Within PET-OMAD-S (machine-learned potential), LaCu2Ag2Si2 (P2/m, #10) is found to have a mixing energy relative to LaAg4Si2 and LaCu4Si2 in the Cmmm structure of 29.68 meV atom⁻¹.